Mg2 S3 Sn1 (P3̄m1, No. 164) by DFT-PBEsol => volume per atom 19.6 Å^3/atom
Ca1 Mo1 Se4 (I4₁/a, No. 88) by DFT (r2SCAN) (remark: doubtful: the gap is so narrow that the bands may be inverted) => average electron effective mass 0.76 mₑ
ordered In₀.₂Al₀.₈P₀.₆As₀.₄ (Imm2, No. 44), (001) plane strained biaxially by -3.6% by SevenNet-l3i5 (machine-learned potential) => total energy per atom referenced to zero strain 19.04 meV per atom, mean biaxial stress (tension positive) -3.760 GPa
F6 Rb3 Rh1 (R3̄, No. 148) by DFT-PBEsol => total (electronic + ionic) dielectric constant 6.2